DFT results

We ran HSE06 ΔSCF on r²SCAN geometries on a Ga atom (neighbours O at 1.82, 1.83, 1.86 and 1.90 Å; nearest metal Ga at 3.13 Å) in amorphous multicomponent oxide with In, Ga and Zn cations in a mole ratio of 3:1:2 (pristine structure from quench run 3) (remark: not checked against measurements; a learned potential made the glass) and found that its Ga 2p BE shift vs. mean Ga BE of the defect-free film is 0.16 eV.
We ran PBEsol on r²SCAN+rVV10 geometries on TiO2 (anatase, 8 f.u.) with Pb on 1 of the Ti sites and F on 2 of the O sites (energetically most favorable arrangement found, stress-free (P-42m), referred to the ideal anatase cell with a ≤ b) (remark: not checked against measurements) and found that its average Born effective charge of Ti along the a axis is 6.22 e, its average Born effective charge of Ti along the b axis is 6.22 e, its mean Z*_cc(Ti) is 5.66 e, its average Born effective charge of Pb along the a axis is 3.01 e, its average Born effective charge of Pb along the b axis is 3.01 e and its mean Z*_cc(Pb) is 3.90 e.
We ran DD-r²SCAN on the complex formed by H in an interstitial position and a Mg vacancy in rock salt MgO (energetically preferred configuration in each charge state) (remark: not checked against measurements) and found that its relaxation volume at charge -1, Fermi level at the top of the valence band is 2.4 Å^3, its trace of the relaxation volume tensor for q = -1, E_F at the CBM is -7.9 Å^3, its minimum dE_f/dε over defect orientations for biaxial tensile strain in the (001) plane, q = -1, E_F at the VBM is -80 meV/%, its biaxial strain coefficient of the defect formation energy ((001) plane, tensile positive), highest value over all orientations, charge state -1, Fermi energy at the valence-band edge is -18 meV/%, its rate of change of the formation energy with uniaxial-stress tensile strain along [110], q = -1, Fermi energy at the valence band edge, lowest value over orientations is -37 meV/% and its maximum strain derivative of the defect formation energy over orientations, uniaxial tension along [110], charge state -1, Fermi level at the VBM is -8 meV/%.
We ran PBEsol ΔSCF on HSE06 geometries on an added P atom (bonded to 1 O at 1.66 Å and 2 Si at 2.27 to 2.29 Å; 0.5 Å into the Si from the Si/SiO2 interface at the channel's upper face) at a Si dangling bond (backed by two Si and one O) with P in place of the Si (charge 0; 0.5 Å into the Si from the Si/SiO2 interface at the channel's upper face) in a stack of HfO2/SiO2 bilayer on (001) silicon (remark: atoms' shifts narrowly missed their lab check; one small model of the interface) and found that its P 2p3/2 binding energy relative to the Si valence band maximum, calibrated to one experimental peak is 129.88 eV.
We ran scalar-relativistic PBE0 on a single gas-phase pair of neutral V and Ge atoms (lowest electronic state found, relative to the separated-atom limit) (remark: not checked against measurements) and found that its interaction energy at a separation of 0.25 Å is 7934.4 eV, its interaction energy at a separation of 0.3 Å is 5149.1 eV, its interaction energy at a separation of 0.35 Å is 3536.2 eV, its interaction energy at a separation of 0.4 Å is 2506.4 eV, its interaction energy at a separation of 0.45 Å is 1738.0 eV and its interaction energy at a separation of 0.5 Å is 1231.3 eV.
We ran r²SCAN+rVV10 on wurtzite Al0.67Sc0.33N with La on 16.7% of the cation sites ((0001) film at -2% biaxial strain, one quasi-random Al24Sc16La8N48 cell, single domain) (remark: not checked against measurements) and found that its piezoelectric modulus e33 is 1.65 C/m2, its piezoelectric modulus e31 is -0.82 C/m2, its piezoelectric modulus e15 is -0.68 C/m2 and its e31,f is -1.69 C/m2.
When the complex formed by an O vacancy and an Al dopant on a Hf site in ZrHfO4 (Pc, monoclinic) (polar orthorhombic phase, Hf and Zr in alternate (001) planes, charge 0, spin 1/2, on the O site with 2 Hf and 2 Zr at a mean 2.19 Å, about C1 symmetry, nucleus: Hf with 7 O at 2.07 to 2.25 Å, 3.77 Å from the atom with the most spin) is calculated with PBEsol on HSE06 geometries (remark: hardly checked against measurements for such a metal; the isotropic part lacks core polarization), the A_iso(¹⁷⁷Hf) is 14.4 MHz and the dipolar ¹⁷⁷Hf hyperfine coupling constant T (A∥ = a_iso + 2T) is 0.57 MHz.
We ran r²SCAN+rVV10 on the reaction SiH2Cl2(g) → SiH2Cl* + Cl* (dissociative adsorption) at the two atoms of one dimer (bare Ge and bare Ge) on otherwise Cl-terminated Ge(001)-(2×1) (lateral cell area of 2.56 nm²) (remark: this method missed its lab check on barriers) and found that its E_a from the adsorbed state is 0.61 eV, its TS energy vs. separated reactants is -0.11 eV, its energy barrier of the reverse step is 1.32 eV and its overall activation energy, largest rise from any state to a later one is 0.61 eV.
We ran PBE0-D3(BJ) on gaseous [GaCl2(OtBu)]2 and found that its d(Ga-Cl), centre to ligand is 2.133 Å, its d(Ga-O), centre to ligand is 1.898 Å, its IAO net atomic charge on the central gallium atom is 0.91 e, its central-atom Ga charge from Bader charge analysis is 1.79 e and its distance between the two central atoms is 2.900 Å.
When the exit-channel complex of the gas-phase MoO2F2 + Al(CH3)2Cl → MoO2ClF + Al(CH3)2F ligand exchange (singlet state) is calculated with ωB97M-V//ωB97X-D3(BJ) (remark: not checked against measurements), the H_rel (298 K, separated reactants as zero) is -112.1 kJ mol⁻¹.
We ran HSE06 on a vacancy of Al next to interstitial H in wurtzite AlN (P63mc) (in its lowest form at each charge) (remark: the spin is unsure; not checked against measurements) and found that its ΔE^f (q = 0, hydrostatic, ΔV/V_0 = -1.5%) is 68 meV, its ΔE^f (q = 0, hydrostatic, ΔV/V_0 = +1.5%) is -82 meV, its strain-induced shift in formation energy under -2% in-plane biaxial strain on (001), charge state q = 0 is 99 meV, its strain-induced shift in formation energy under +2% in-plane biaxial strain on (001), charge state q = 0 is -204 meV, its strain-induced shift in formation energy for the lowest-energy defect orientation, uniaxial stress along [100], -1% strain, q = 0 is 11 meV and its strain-induced shift in formation energy for the lowest-energy defect orientation, uniaxial stress along [100], +1% strain, q = 0 is -38 meV.
When the gas-phase reaction WMe6 + NH3 → WMe5(NH2) + CH4 is calculated with r²SCAN-D4//PBE0-D3(BJ) (remark: not checked against measurements; the barrier from the reactants' complex may be much higher), the single-step enthalpy of the transition state relative to separated reactants at 298 K is 54.5 kJ mol⁻¹.